Calculated properties

potassium tetratungstate (K2W4O13) [#168] / r2SCAN meta-GGA / density: 6.16 g/cm³ / energy above competing phases: -4 meV/atom / cohesive energy: 6.08 eV/atom
GaTa7 [#200] / DFT (PBEsol) / density: 15.92 g/cm³ / states at Fermi level: 0.67 per eV per atom
CsTaTe3 [C2221] / r²SCAN+rVV10 / density: 6.51 g/cm³ / energy above competing phases: -23 meV/atom / cohesive energy: 4.08 eV/atom / states at Fermi level: 0.25 per eV per atom
FH2Li3Pd2 [#139] / r2SCAN meta-GGA / density: 5.45 g/cm³ / energy above competing phases: 101 meV/atom / cohesive energy: 3.31 eV/atom / states at Fermi level: 0.34 per eV per atom
BiO6Ti2Tl [#160] / r2SCAN meta-GGA / density: 7.73 g/cm³ / energy above competing phases: 92 meV/atom / cohesive energy: 5.45 eV/atom
YNi4B4 [P42/n] / r2SCAN meta-GGA / density: 6.53 g/cm³ / cohesive energy: 5.72 eV/atom / states at Fermi level: 0.398 per eV per atom
BiClF2 [#8] / vdW-DF-cx / density: 5.68 g/cm³ / energy above competing phases: 82 meV/atom
vulcanite CuTe [Pmmn] / r²SCAN+rVV10 / density: 6.99 g/cm³ / energy above competing phases: -14 meV/atom / cohesive energy: 3.39 eV/atom / states at Fermi level: 0.35 per eV per atom; vs experiment: density = 7.09 g/cm³ (orthorhombic, 298 K), cohesive energy = 578 kJ/mol (heats of formation)
LaPdTl [P-62m] / r2SCAN meta-GGA / density: 10.11 g/cm³ / energy above competing phases: -33 meV/atom / cohesive energy: 4.12 eV/atom / states at Fermi level: 0.75 per eV per atom
ReTcV2 [#225] / r2SCAN meta-GGA / density: 11.70 g/cm³ / energy above competing phases: 2 meV/atom / cohesive energy: 6.23 eV/atom / states at Fermi level: 0.40 per eV per atom
BBe2Re [#164] / DFT (PBEsol) / density: 9.43 g/cm³ / states at Fermi level: 0.38 per eV per atom
Rb2Sr(TeO3)2 [P-3] / r2SCAN meta-GGA / density: 4.21 g/cm³ / energy above competing phases: 42 meV/atom / cohesive energy: 4.06 eV/atom
CsCl-type nickel monoaluminide / r2SCAN meta-GGA / density: 6.06 g/cm³ / energy above competing phases: -57 meV/atom / cohesive energy: 4.80 eV/atom / states at Fermi level: 0.39 per eV per atom; vs experiment: density = 5.9 g/cm³ (B2, approximate)
Al6CoCuTe2 [#99] / r²SCAN+rVV10 / density: 4.49 g/cm³ / energy above competing phases: 88 meV/atom / cohesive energy: 3.95 eV/atom / states at Fermi level: 0.23 per eV per atom
LaHTe [P4/nmm] / r²SCAN+rVV10 / density: 6.59 g/cm³ / energy above competing phases: 81 meV/atom / cohesive energy: 4.45 eV/atom
GaI5Sn2 [#140] / r²SCAN+rVV10 / density: 5.49 g/cm³ / energy above competing phases: 65 meV/atom / cohesive energy: 2.58 eV/atom
BaIPb [#129] / r²SCAN+rVV10 / density: 6.67 g/cm³ / energy above competing phases: 97 meV/atom / cohesive energy: 3.51 eV/atom / states at Fermi level: 0.46 per eV per atom
AlNTi2 [#194] / r2SCAN meta-GGA / density: 4.35 g/cm³ / energy above competing phases: -41 meV/atom / cohesive energy: 5.73 eV/atom / states at Fermi level: 0.46 per eV per atom; vs experiment: density = 4.3 g/cm³ (H phase, from X-ray lattice parameters)
CuSiY [#187] / r2SCAN meta-GGA / density: 5.31 g/cm³ / energy above competing phases: 24 meV/atom / states at Fermi level: 0.50 per eV per atom
ScRhH [Pmma] / r2SCAN meta-GGA / density: 6.87 g/cm³ / energy above competing phases: 25 meV/atom / cohesive energy: 4.74 eV/atom / states at Fermi level: 0.36 per eV per atom
LuHCl [R-3m] / r²SCAN+rVV10 / density: 6.96 g/cm³ / energy above competing phases: -54 meV/atom / cohesive energy: 4.36 eV/atom / states at Fermi level: 0.14 per eV per atom
Li2O6TiW [#146] / r2SCAN meta-GGA / density: 5.68 g/cm³ / energy above competing phases: 11 meV/atom / cohesive energy: 5.97 eV/atom
3R-molybdenum ditelluride [#160] / r²SCAN+D4 / density: 7.47 g/cm³ / energy above competing phases: -76 meV/atom; vs experiment: MoTe2 (P63/mmc): density = 7.7 g/cm³
In3Sn4P3S4 [P1] / r2SCAN meta-GGA / density: 4.83 g/cm³ / energy above competing phases: 47 meV/atom / cohesive energy: 3.41 eV/atom